Simulation summary

CoPtGeSi [Pmc21], (010) face, slab thickness = 12.1 Å | DFT (PBE) | vacuum work function: 4.6 eV
niobium diarsenide (NbAs2) [C2/m], (100) face, slab thickness = 16.3 Å | DFT (PBE) | vacuum work function: 4.6 eV
Al2PbGeI2 [P3m1], sheet, 2 layers | PBE+D3(BJ) (remark: doubtful) | vacuum work function: 3.9 eV
cobalt monogermanide (CoGe) [Pm-3m], (110) face, slab thickness = 6.1 Å | AM05 | vacuum work function: 4.5 eV
HfTi2C3 [P-3m1], (10-10) surface, 8.2 Å film | revPBE | vacuum work function: 3.5 eV
TaPbSe2 [P-6m2], (11-20) face, slab thickness = 5.2 Å | DFT (PBE) | vacuum work function: 4.4 eV
Mg2Cu [Fddd], (010) surface, 8.9 Å film | DFT (PBEsol) | vacuum work function: 3.8 eV
CoPdNi [P3m1], (11-20) face, slab thickness = 7.8 Å | DFT (PBE) | vacuum work function: 4.5 eV
AgSn2 [Fm-3m], (111) surface, 11.8 Å film | optB86b-vdW | vacuum work function: 4.3 eV
SiC2 [P-3m1], (10-11) surface, 11.9 Å film | DFT (PBE) | vacuum work function: 4.4 eV
RuCuAl4 [R-3m], (11-20) surface, 4.1 Å film | DFT (PBEsol) | vacuum work function: 4.4 eV
C54 titanium disilicide, (001) face, slab thickness = 17.0 Å | vdW-DF-cx | vacuum work function: 3.8 eV [experiment: TiSi2 (Fddd): work function 3.95 eV]
Ta2SnSe6 [C2/m], two-dimensional crystal, 2-layer stack | DFT-LDA | vacuum work function: 5.6 eV
PtPdSi2 [Pmn21], (010) face, slab thickness = 16.6 Å | DFT-LDA | vacuum work function: 5.1 eV
NiCu5 [C2/m], (100) face, slab thickness = 4.1 Å | DFT-LDA (remark: doubtful) | vacuum work function: 5.2 eV
ordered Hf0.5Ti0.5Ge0.5Si1.5, film, in (100) orientation,, ~9 Å thick, indexed on the ordered crystal's axes, outermost Ge replaced by Pd | DFT (r2SCAN) | vacuum work function: 4.1 eV
Ti2CO [R-3m], (10-10) surface, 4.3 Å film | DFT (PBE) | vacuum work function: 3.7 eV
Ti2Cu [I4/mmm], (001) surface, 5.3 Å film | DFT (PBEsol) | vacuum work function: 4.1 eV
Y3I2Cl, two-dimensional crystal | SCAN | vacuum work function: 4.4 eV
yttrium monochloride (YCl) [R-3m], two-dimensional crystal, 3-layer stack | DFT-LDA | vacuum work function: 4.9 eV
Hf2ZrCN2 [P-3m1], (10-10) face, slab thickness = 5.6 Å | DFT (r2SCAN) | vacuum work function: 3.9 eV
ZnTeO4 [Pnma], (100) face, slab thickness = 4.9 Å | revPBE | vacuum work function: 5.6 eV
MnFe3 [P-6m2], (11-20) surface, 7.3 Å film | DFT (PBEsol) (remark: doubtful) | vacuum work function: 4.5 eV
AuAg [Pmmn], (010) face, slab thickness = 8.1 Å | PBE+D3(BJ) | vacuum work function: 4.6 eV